First-principles data

## Y$_2$Pd$_5$Au (Pbam)
r2SCAN results
principal EFG component V$_{zz}$ at the Y site: 0.23 ×10²¹ V/m²
quadrupole asymmetry parameter for yttrium: 0.26

## SrRhGa$_6$ (P4/mmm)
r2SCAN results
modulus of rigidity: 33.6 GPa
E-modulus: 88.1 GPa
negative ratio of transverse to axial strain: 0.31
volumetric mass density: 6.62 g/cc
bulk modulus under hydrostatic loading: 77.9 GPa
universal elastic anisotropy index: 0.13